Calculated properties

the reaction AlClF* → AlCl* + F* on Al-terminated Al3Ti(110); rev-vdW-DF2 (remark: this method missed its lab check); activation energy (Ea) relative to the adsorbed reactant state 0.57 eV